When HfAlN (hafnium aluminum nitride) in P4/nmm, No. 129 is calculated with BEEF-vdW, the formation energy per atom is -0.95 eV/atom.

We ran PET-OMat-S (machine-learned potential) on Na2PdS2 (sodium palladium sulfide) in Cmc21, No. 36 and found that its formation energy per atom is -0.86 eV/atom.

When CuBa2O2Cl2 in I4/mmm, No. 139 is calculated with MACE-MPA-0 (machine-learned potential), the formation energy per atom is -2.16 eV/atom.

When intermetallic NbNi7 in Fm-3m, No. 225 is calculated with TM, the formation energy per atom is -0.07 eV/atom.